Simulation summary

Q: What does r2SCAN give for a Ga atom (bonded to 5 O at 1.85 to 2.12 Å) in a-InGaZnO4 model prepared by cooling at 3 K/ps (quenched structure 5, no defects) (remark: such values missed their lab check; a learned potential made the glass)?
A: The gallium-71 quadrupolar coupling C_Q is -8.6 MHz and the asymmetry η_Q of the quadrupole coupling tensor is 0.74.

Q: What does r²SCAN ΔSCF on r²SCAN+rVV10 geometries give for a C atom (in C6H14NSi; bonded to 2 H and 2 C; one of 2 alike) of the adsorbed product of the step O-H* + SiMe3(NC4H8) → O-SiMe2(NC4H8)* + CH4 on α-cristobalite SiO2(101) slab with single (Q3) silanols at a coverage of 4.9 nm⁻² (at a coverage of 0.61/nm²) (remark: its lab check passed, but had no case like this; the product may have lower forms)?
A: The BE(C 1s) relative to E_vac of the surface prior to adsorption (single-line experimental calibration) is 290.41 eV.

Task: estimate the rev-vdW-DF2 result for Ru(0001) with adsorbed cyclo-CH2CH2CH2CH2CH2CH2.
Answer: ΔE_ZPE upon adsorption -0.09 eV, total net Bader charge summed over the adsorbate atoms 0.04 e, Δφ on adsorption at 1.02 nm² per adsorbate -0.94 eV and largest harmonic frequency of the adsorbed species 2973 cm^-1

Q: What does r²SCAN-D4//ωB97X-D3(BJ) give for the polar dissociation of an isolated CrOBr molecule to CrBr⁺ and O⁻ by electron impact (remark: not checked against measurements; an electronic state is unsure)?
A: The thermochemical onset at 0 K is 11.96 eV.

Q: What does LAK on r²SCAN geometries give for an In atom (bonded to 6 O at 2.12 to 2.37 Å) in a-In–Ga–Zn–O with cation ratio In:Ga:Zn = 3:2:1 (quenched structure 1, no defects) (remark: such values missed their lab check, which had only other elements; a learned potential made the glass)?
A: The ¹¹⁵In C_Q is 283 MHz.

Q: What does rev-vdW-DF2 give for MoBr4 adsorbed on Mo(110) (remark: this method missed its lab check; some starts fell apart, so it may be short-lived)?
A: The chemisorption or physisorption energy (negative if bound) is -6.38 eV and the ΔE_f (vs. Mo(s), HBr(g), H2(g)) is -7.20 eV.

Task: estimate the r2SCAN result for interstitial Au in ZrO2 (space group Pca21) (remark: the spin is unsure; a lower state may be missing).
Answer: no. of unpaired electrons for defect charge +4 1, no. of unpaired electrons for defect charge +3 0.0, no. of unpaired electrons for defect charge +1 0.0 and Au site-projected magnetic moment inside the PAW augmentation sphere, defect charge +4 0.27 Bohr magnetons

Task: estimate the HSE06 result for substitutional selenium on the tungsten sublattice of an unsupported 2H-WSe2 monolayer at 4% tensile biaxial strain (remark: such sites, shapes and spins missed their lab check).
Answer: total spin moment, charge state +1 1 Bohr magnetons, total spin moment, charge state 0 0.0 Bohr magnetons and total spin moment, charge state -1 1 Bohr magnetons

Task: estimate the HSE06 result for oxygen vacancy with incorporated chlorine near the interface between amorphous Al2O3 and the amorphous InGaZnO4 beneath it (z = 0.6 Å into amorphous Al2O3, with z = 0 at interface 1) (remark: one site in one model; a lower structure may be missing; not checked against measurements).
Answer: binding energy E_b referenced to an isolated Cl atom, positive for a bound state, for the Fermi level at the valence band maximum of amorphous InGaZnO4 -0.73 eV, energy required to remove the Cl atom to a free atom, with the Fermi level at midgap of amorphous InGaZnO4 0.58 eV and binding energy of Cl relative to a free Cl atom (positive if bound), Fermi level at the CBM of amorphous InGaZnO4 1.89 eV

Q: What does r2SCAN give for an In atom (neighbours O at 2.16, 2.20, 2.24, 2.24 and 2.27 Å; H at 1.90 Å; nearest metal In at 3.27 Å; 1.9 Å from the defect) at an O vacancy holding two H (charge +2; as one H on metal and a hydroxyl; the missing O was bonded to 4 In; nearest metals In at 2.1 Å, In at 2.2 Å, In at 2.3 Å, In at 2.6 Å and In at 3.6 Å) in amorphous In-Ga oxide (In:Ga = 2:1) (remark: such values missed their lab check, which had only other elements; a learned potential made the glass)?
A: The ¹¹⁵In C_Q is 77 MHz and the asymmetry η_Q of the quadrupole coupling tensor is 0.46.

Q: What does r2SCAN give for a Zn atom (bonded to 4 O; 3.77 Å from the defect) at interstitial H (charge +1; as a hydroxyl; nearest metals Ga at 2.5 Å, Ga at 2.5 Å, In at 2.6 Å, Ga at 2.9 Å and Ga at 3.3 Å) in amorphous In-Ga-Zn oxide (In:Ga:Zn = 1:2:1) (remark: such values missed their lab check; a learned potential made the glass)?
A: The ⁶⁷Zn quadrupole coupling constant (C_Q) is -18.4 MHz and the asymmetry η_Q of the quadrupole coupling tensor is 0.85.

Q: What does r2SCAN give for Ru vacancy in RuAl (space group Pm-3m)?
A: The relaxation volume in a 108-site supercell is -1.8 Å^3.

Task: estimate the PW6B95-D3(BJ)//ωB97X-D3(BJ) result for the reactant complex of the gas-phase abstraction Ru(EtCp)(dmpd) + CH3 → Ru(cyclo[C(CH2CH2)CHCHCHCH])(dmpd) + CH4 (doublet; dmpd: 2,4-dimethylpentadienyl) (remark: not checked against measurements).
Answer: enthalpy relative to the separated reactants at 298 K -26.4 kJ/mol

Task: estimate the LAK on r²SCAN geometries result for an O atom (bonded to 2 Ga and 1 Zn; 2.82 Å from the defect) at an O vacancy holding two H (charge 0; as two H on metals; the missing O was bonded to 1 In, 1 Ga and 1 Zn; nearest metals Ga at 2.2 Å, Zn at 2.2 Å, In at 2.3 Å, Zn at 3.3 Å and Zn at 3.5 Å) in a-In–Ga–Zn–O with cation ratio In:Ga:Zn = 1:3:6 (remark: such values missed their lab check; a learned potential made the glass).
Answer: ¹⁷O quadrupolar coupling constant C_Q 4.08 MHz

Task: estimate the ωB97X-D3(BJ) result for the gas-phase reaction MoOF4 + SiCl(OSiH3)3 → Mo(OSi(OSiH3)3)ClF4 (second reactant: a molecular model of a chloride; surface modeled: silica).
Answer: activation entropy at 298 K and 1 bar relative to the separated reactants on the singlet surface -217.0 J/(mol K) and ZPE(TS) − ΣZPE(isolated reactants) for the singlet path 4.8 kJ/mol

Task: estimate the r²SCAN + dilute-defect thermodynamics result for the Al_{Cu} defect in copper dialuminide (space group I4/mcm) (remark: not checked against measurements).
Answer: E_f^eff (300 °C, stoichiometric) 0.68 eV, apparent activation energy of defect formation at 300 °C for a 0.2 at.% Al excess 0.00 eV and apparent activation energy of defect formation at 300 °C for a 0.2 at.% Cu excess 1.36 eV

Q: What does RPBE//rev-vdW-DF2 give for CH3C(N)NC(CH2)CH2 on δ-Ni2Si(100), Ni-terminated, in the b < a < c axis setting (remark: the same calculation in rev-vdW-DF2 missed its lab check)?
A: The reaction energy to form it from the gases CH4, NH3 and H2 is 7.35 eV.

Q: What does HISS + transition-state theory with r²SCAN prefactors give for interstitial H in amorphous In-Ga-Zn oxide (In:Ga:Zn = 1:1:4) (156-atom sample no. 1) (remark: a learned potential made the glass; the activation energy is too high, to judge by measurements; the highest saddle's energy is only estimated)?
A: The activation energy E_a for diffusion of the defect with charge +1 between 100 and 400 °C is 1.27 eV and the log10 of the frequency factor D_0 for diffusion in cm²/s, charge +1, 100–400 °C is -0.5.

Task: estimate the scalar-relativistic r²SCAN result for an isolated system of one neutral lithium atom and one neutral magnesium atom (lowest-energy electronic state found).
Answer: HOMO level at 0.25 Å separation -5.71 eV, HOMO level at 0.3 Å separation -5.67 eV, HOMO level at 0.35 Å separation -5.50 eV, HOMO level at 0.4 Å separation -4.49 eV, HOMO level at 0.45 Å separation -3.87 eV and HOMO level at 0.5 Å separation -3.64 eV

Task: estimate the PBEsol result for interfacial Co in the Rh(111)/Ti-TiN(111) coincidence interface (Ti-terminated TiN) (area per solute 1.00 nm², supercell with 16:13 surface cells, rotation angle 13.9°, in-plane strains in TiN of -0.4% and -0.4%) (remark: the same calculation in r2SCAN missed its lab check; an idealized interface, with no sites tried inside the TiN; the conductor would break within itself first).
Answer: change in Griffith work of interfacial separation per solute atom (Rice-Wang, negative if embrittling), solute on the rhodium fracture surface -0.08 eV

Q: What does r2SCAN give for substitutional Al on the Rh site at the Σ3 (112)[1-10] symmetric tilt grain boundary of CsCl-type RhAl (substituting on the most compressed Rh site, one antisite atom per 0.87 nm²) (remark: not checked against measurements)?
A: The segregation energy E_seg (zero: solute substituting in bulk RhAl, negative: bound) is -0.21 eV.

Q: What does RPBE on r²SCAN geometries give for the recoil ejection of CuCl from the surface of initially bare Cu(111), then modified (added Cl: 4.6 per nm²) (kick along the outward normal to the group CuCl as a whole with ligands that it shared with its neighbours, which has 9 Cu-Cu and 2 Cl-Cu bonds to the surface and whose Cu lies 1.82 Å below the highest atom, 0.66 nm² cell at 0 K) (remark: the same calculation in r2SCAN missed its lab check on differences between elements' cohesive energies)?
A: The rigid separation energy of neutral CuCl from the surface (no atoms relaxed) is 3.20 eV.

Task: estimate the ωB97M-V/SMD//B3LYP-D4 result for the acid-hydrolytic rupture of the Si–N linkage of Si(NH2)2(OH)-N(SiH3)2 (a molecular model of silicon nitride) by H3O⁺ in aqueous media (associative pathway, 3 additional explicit waters, etchant concentration 1 mol/L) (remark: this method missed its lab check).
Answer: reactant complex (RC) electronic energy relative to infinitely separated reactants -82.6 kJ/mol, electronic energy of the first transition state (Si-O bond formation) relative to the separated reactants -72.0 kJ/mol, electronic energy of adduct IM1 with respect to the separated reactants -89.3 kJ/mol, electronic energy ΔE of the second TS (transfer of 3 H) measured from the separated reactants -67.2 kJ/mol, INT2 (adduct) electronic energy relative to infinitely separated reactants -151.2 kJ/mol and ΔE_el(TS3, Si–O formation) vs. separated reactants -123.2 kJ/mol

Task: estimate the r2SCAN result for Pd_Ru in a-Ru50Ta50 (averaged over sites) (remark: this method missed its lab check; a learned potential made the glass; only 2 sites gave a value; sites were chosen for an easy hop of the host's atom).
Answer: vacancy-hop activation energy relative to Ru self-diffusion (migration barrier difference minus binding energy) -0.27 eV

Task: estimate the r²SCAN-D4/SMD//B3LYP-D4 result for the aqueous cleavage of the Ge-F bond of [GeF5-F]²⁻ by acid hydrolysis with H3O⁺ (3 further explicit waters, etchant at 1 mol/L, dissociative path) (remark: this method missed its lab check).
Answer: ΔG of the reactant complex vs. separated reactants (25 °C) -7.9 kJ/mol, Gibbs energy of the first transition state relative to the separated reactants (Ge-F breaks and H transfer, 25 °C) 56.7 kJ/mol, Gibbs free energy of the intermediate (bond cleaved, nothing in its place) relative to the separated reactants at 25 °C 54.4 kJ/mol, ΔG_TS2 relative to the free reactants (Ge-O bond forming, T = 25 °C) 60.1 kJ/mol and Gibbs free energy of the product complex relative to the separated reactants at 25 °C 4.8 kJ/mol

Q: What does HSE06 give for the C_{i}–Sn_{Si} pair in c-silicon (charge +1, spin 1/2, about Cs symmetry, nucleus: Si with 1 C at 1.78 Å and 3 Si at 2.31 to 2.65 Å, 1.78 Å from the atom with the most spin) (remark: sensitive to the k-mesh)?
A: The Voronoi atomic spin population ρ is 0.009 electrons, the spin-up minus spin-down s occupation in the atom's PAW sphere is -0.004 electrons, the PAW-sphere p spin population of the atom is -0.011 electrons and the d-orbital spin population in the atom's PAW sphere is 0.015 electrons.

Task: estimate the r²SCAN molecular dynamics result for one impact of a neutral 36 eV Ar atom on (0001) face of graphite (projectile launched perpendicular to the surface, aimed to miss one top-layer carbon atom by 0.70 Å and another by 0.72 Å, 0 K target, depths taken from the highest host atom, negative above it) (remark: one trajectory, not a mean).
Answer: projectile kinetic energy at 66.8 fs 0.66 eV, projectile kinetic energy at 93.7 fs 1.62 eV, projectile kinetic energy at 113.4 fs 2.85 eV, projectile kinetic energy at 128.3 fs 3.78 eV and projectile kinetic energy at 144.3 fs 4.00 eV

Task: estimate the r2SCAN result for an O atom (neighbours Ga at 1.83 Å (which has 3 O), Zn at 2.00 Å (5 O), Ga at 2.10 Å (5 O), Zn at 2.15 Å (5 O); 3.43 Å from the defect) at an O vacancy (charge +1; the missing O was bonded to 1 In, 1 Ga and 1 Zn; nearest metals Ga at 2.0 Å, Zn at 2.2 Å, In at 2.3 Å, In at 2.9 Å and Zn at 3.2 Å) in a-In–Ga–Zn–O with cation ratio In:Ga:Zn = 2:1:3 (remark: a learned potential made the glass; this form is never the stable one in HSE06).
Answer: s-like net spin within the atom's PAW radius 0.002 electrons and atomic p spin population (PAW sphere) 0.049 electrons

Task: estimate the r2SCAN result for a freestanding 0.45-nm-diameter nanowire oriented along the [0001] direction of palladium silicide (space group P-62m) (modeled as a periodic Pd2Si2 cell of 4 atoms) (remark: not checked against measurements; partly reconstructed from the ideal cut).
Answer: E − E_bulk per atom (0 K, μ of excess atoms set to that of diamond-cubic Si) 1.403 eV atom⁻¹ and 0 K surface excess energy per nominal area with a diamond-cubic silicon reservoir for off-stoichiometric atoms 1.80 J m-2

Q: What does r2SCAN give for the recoil ejection of GeH from the surface of H/Si0.5Ge0.5(100)-(2×1) at a coverage of 1 H per dimer atom (kick 25° from the outward normal at a random open azimuth to the group GeH as a whole, which has 2 Ge-Ge and 1 Ge-Si bonds to the surface and whose Ge lies 1.45 Å below the highest atom, 1.22 nm² cell at 0 K)?
A: The mean length of its Ge-Ge bonds to the surface (before the kick) is 2.45 Å, the germanium–silicon bond length to the surface before the kick is 2.45 Å, the Ge-H bond length within the group (before the kick) is 1.54 Å and the group Bader charge q_Bader before recoil is -0.08 e.

Task: estimate the HSE06-D3(BJ)//r²SCAN+rVV10 result for the reaction N-H* + SiMe3(NEt2) → N-SiMe3* + HNEt2 (first ligand exchange) on β-Si3N4 (0001) surface with NH2 and NH densities of 6.0 and 6.0 nm⁻², respectively (1.50 nm² simulation cell) (remark: r2SCAN+rVV10 missed its lab check on barriers; a higher saddle may lie on the way).
Answer: surface reaction barrier from the adsorbed reactant, E_act 1.80 eV and ΔE‡ measured from the infinitely separated reactants 1.12 eV

Q: What does rev-vdW-DF2 give for the transfer of W2(O2CCF3)4 from the crystal to the gas phase (molecules joined by long bonds, space group P-1, 1 formula unit per primitive cell, hypothetical packing copied from the Mo analogue) (remark: this method missed its lab check on differences between like compounds)?
A: The ΔE_ZPE (gas minus crystal) is -2.9 kJ/mol.